When the rubidium strontium antimonide RbSrSb in #129 is calculated with DFT-PBEsol (remark: without LO-TO splitting), the maximum zone-center phonon frequency (no LO-TO splitting) is 139 1/cm.

We ran PBEsol+DMFT on calcium incorporated on the chromium sublattice in A15 Cr3Rh (1 of 24 replaced) and found that its maximum dynamically screened moment of a d shell in the paramagnetic state is 2.172 μB and its largest instantaneous d-shell magnetic moment is 2.917 μB.

We ran SCAN+rVV10 on the (010) facet of lead tin sulfide Pb3SnS4 in #12 (10.4 Å thick) and found that its work function is 4.27 eV.

We ran rev-vdW-DF2 on Se substituting for Nb in 2H-NbS2 in P63/mmc (1 in 8) (remark: doubtful: the cells may differ in a second way, such as a distortion that only some of them made, so their differences needn't come from the stated change) and found that its DOS within ~0.4 eV of E_F is 0.558 states/eV per atom.

We ran r2SCAN+SOC on tin incorporated on the silicon sublattice in magnesium ruthenium rhodium silicide MgRuRhSi in #216 (1 of 8 replaced) and found that its DOS within ~0.4 eV of E_F is 0.344 states/eV per atom.

We ran SevenNet-l3i5 (machine-learned potential) on the strontium chromium manganese fluoride SrCrMn2F8 in #65 (remark: not the ground state) and found that its volume is 15.2 Å3/atom.

When the palladium gallium fluoride PdGaF6 in #2 is calculated with r2SCAN+SOC, the DOS within ~0.2 eV of E_F is 0.604 states/eV per atom.

When the (110) facet of Ta-Nb-Mo compound TaNb4Mo5 in #123 (9.0 Å thick) is calculated with r2SCAN+SOC (remark: doubtful), the DOS within ~0.2 eV of E_F is 0.866 states/eV per atom.

When neutral interstitial oxygen in Hf5S2Se6Te2 in #156 (45-atom host supercell, chemical potentials taken from the elemental phases) is calculated with HSE06+D3(BJ) (remark: doubtful: it includes the strain energy of another functional's geometry), the defect formation enthalpy ΔH_f is -2.21 eV.

When the cesium potassium sodium arsenide Cs4KNaAs2 in #187 is calculated with MS1 (remark: doubtful: it includes the strain energy of another functional's geometry), the E_form is -0.32 eV atom⁻¹.

We ran DFT-HSE06 on In2GaAs2Sb in #6 and found that its E_form is -0.32 eV atom⁻¹.

When a neutral missing indium atom in Hf-In-Al compound Hf9In2Al in #123 (24-atom host supercell, chemical potentials taken from the elemental phases) is calculated with OFR2 (remark: doubtful: it includes the strain energy of another functional's geometry), the defect formation enthalpy ΔH_f is 3.69 eV.

We ran r2SCAN+rVV10 on Ti2Ru3IrAl2 in P4/mmm and found that its DOS within ~0.4 eV of E_F is 0.309 states/eV per atom.

When a (100) thin film of calcium tin selenide CaSn4Se6 (roughly 9 angstroms thick, using the ordered phase's crystallographic axes, outermost selenium atoms replaced by tellurium) is calculated with BEEF-vdW, the DOS within ~0.2 eV of E_F is 0.358 states/eV per atom.

When Y3Ag3Si2Ge in #189 is calculated with DFT-r2SCAN, the DOS within ~0.2 eV of E_F is 0.132 states/eV per atom.

We ran PET-OMat-S (machine-learned potential) on vanadium incorporated on the tungsten sublattice in hP12-WB2 (1 of 16 replaced) and found that its substitution energy E_sub is -1.15 eV.

When a neutral O vacancy (4-fold site) in Sc2SiO5 in I41/amd (32-atom cell, from the pure elements) is calculated with DFT-r2SCAN, the defect formation enthalpy ΔH_f is 7.34 eV.

We ran r2SCAN+rVV10 on the (11-20) surface of SrVZnF6 in P312 (10.8 Å film) and found that its valence band maximum below the vacuum level is 3.80 eV.

We ran DFT-r2SCAN on the copper platinum cobalt oxide CuPt3Co4O8 in #166 and found that its E_form is -1.10 eV atom⁻¹.

When a neutral Ge vacancy (site 2 of 2) in GeSi2 in P2/m (48-atom cell, Ge-rich) is calculated with DFT-HSE06 (remark: doubtful: it includes the strain energy of another functional's geometry), the defect formation enthalpy ΔH_f is 4.24 eV.

When the Nb-Pt-Ni compound Nb2PtNi in #123 is calculated with optPBE-vdW, the DOS within ~0.4 eV of E_F is 0.752 states/eV per atom.

We ran DFT-r2SCAN on the (11-20) facet of ruthenium oxide RuO3 in #182 (11.8 Å thick) and found that its work function is 6.77 eV.

When a neutral B interstitial in Pd4Ga3Ge in R3 (32-atom cell) is calculated with DFT-PBEsol, the DOS within ~0.4 eV of E_F is 0.295 states/eV per atom.

When the (100) facet of Co-Pt-Pd compound Co2PtPd in #129 (4.0 Å thick) is calculated with GAM, the total magnetic moment per atom is 1.20 μ_B/atom.